CCrNNb (R3m, rhombohedral) by HSE06 => magnetization M 0.50 μB per atom
B2Fe, (10-10)-oriented film, thickness ≈ 10 Å, Mn substituted for the outermost Fe by r2SCAN+SOC => magnetization M 0.14 μB per atom
Mg2O8V3 (C2/m, monoclinic) by HISS => magnetization M 0.08 μB per atom
MnPt2Zr (100) surface (I4/mmm, tetragonal), 8.0 Å thick film by HSE06 => magnetization M 1.10 μB per atom
TaNbNi2Si4 (P4mm) by EV93 => magnetization M 0.10 μB per atom
Co4Ni5 (100) surface (I4/mmm, tetragonal), 11.0 Å thick film by r2SCAN => magnetization M 1.25 μB per atom
GeHoTi (001) surface (P4/nmm, tetragonal), 7.6 Å thick film by PBEsol+SOC => magnetization M 1.00 μB per atom
AgAl6Co6Cu2 (Fmmm, orthorhombic) by r2SCAN => magnetization M 0.54 μB per atom
Co2IrW (001) surface (Cmcm, orthorhombic), 8.3 Å thick film by optB88-vdW => magnetization M 0.31 μB per atom
Ni7Cu2 (P-62m), (10-10) surface, 5.9 Å film by BEEF-vdW => magnetization M 0.46 μB per atom
Co2GeNi2Si3 (110) surface (Fmm2, orthorhombic), 6.6 Å thick film by PBEsol => magnetization M 0.04 μB per atom
TiCo2Al, (100) film, about 9 Å thick (on the ordered crystal's own axes), with Ni for the outermost Al by vdW-DF-C09 (remark: doubtful: the cells may be in different spin or electronic states, so their differences needn't come from the stated change) => magnetization M 0.17 μB per atom
Co2Ni3 (0001) surface (R-3m, rhombohedral), 10.0 Å thick film by r2SCAN => magnetization M 1.17 μB per atom
Cu2NiO3 (Pmmn), (010) surface, 18.7 Å film by PBEsol (remark: not the ground state) => magnetization M 0.27 μB per atom
MnRu2Sc3 (P4/mmm, tetragonal) by r2SCAN => magnetization M 0.56 μB per atom
BaFeIO6 (11-20) surface (P312, trigonal), 5.2 Å thick film by HSE12s (remark: not the ground state) => magnetization M 0.33 μB per atom